Simulation summary

ordered Ge0.25Si0.75O2 (space group No. 65), neutral oxygen vacancy defect (site 2 of 3), 24-atom cell, from the pure elements by PBE => formation energy 4.9 eV
ordered ZnS0.5Te0.5 (space group No. 160), neutral zinc vacancy defect (next to 3 S and 1 Te), 28-atom cell, from the pure elements by PET-MAD-S 1.6 (machine-learned potential) => formation energy 2.3 eV
In3GaN4 (space group R3m), neutral Li interstitial, 32-atom cell, from the pure elements by r2SCAN+D3(BJ) => formation energy -0.2 eV
LaHg2 (space group No. 191), neutral mercury vacancy defect, 36-atom cell, Hg-rich by PET-OMAD-S (machine-learned potential) => formation energy 1.0 eV
Cd2HgZn3Te6 (space group No. 156), neutral cadmium vacancy defect (site 2 of 2), 36-atom cell, from the pure elements by PBEsol (remark: doubtful) => formation energy 2.1 eV
Na2CuF4 (space group No. 14), neutral oxygen interstitial, 28-atom cell, from the pure elements by SevenNet-0 (machine-learned potential) => formation energy 1.6 eV
ThRh3 (space group Pm-3m), neutral Th interstitial, 32-atom cell, Th-rich by PET-OMat-S (machine-learned potential) => formation energy 0.1 eV
CdZnW2O8 (space group No. 3), neutral tungsten vacancy defect (6-fold site), 24-atom cell, from the pure elements by LAK (remark: doubtful: it includes the strain energy of another functional's geometry) => formation energy 17.7 eV
K2PdC2 (space group No. 164), neutral palladium vacancy defect, 30-atom cell, from the pure elements by r2SCAN => formation energy 1.6 eV
ordered Sn0.25Si0.25Ge0.5 (space group No. 1), neutral germanium-on-silicon antisite (site 1 of 3), 24-atom cell, from the pure elements by PET-OMat-S (machine-learned potential) => formation energy -0.1 eV
TaSi3C4 (space group No. 156), neutral silicon vacancy defect (site 2 of 3), 32-atom cell, from the pure elements by AM05 (remark: doubtful: it includes the strain energy of another functional's geometry) => formation energy 5.4 eV
ordered Sc0.5Al0.5N (space group No. 123), neutral aluminum vacancy defect, 32-atom cell, from the pure elements by LDA (remark: doubtful: it includes the strain energy of another functional's geometry) => formation energy 6.6 eV
hexagonal gallium nitride, neutral native nitrogen interstitial, 36-atom cell, Ga-rich by PET-OMat-S (machine-learned potential) => formation energy 5.3 eV
Sn2CGe (space group No. 160), neutral tin-on-germanium antisite, 28-atom cell, from the pure elements by PBE+D3(BJ) (remark: doubtful: it includes the strain energy of another functional's geometry) => formation energy 0.8 eV
HfWN2 (space group No. 187), neutral nitrogen vacancy defect, 36-atom cell, from the pure elements by MACE-MPA-0 (machine-learned potential) => formation energy 2.0 eV
ZrO2 (space group Pca21), neutral O vacancy (4-fold site), 24-atom cell, O-rich by PBE (remark: doubtful: it includes the strain energy of another functional's geometry) => formation energy 5.7 eV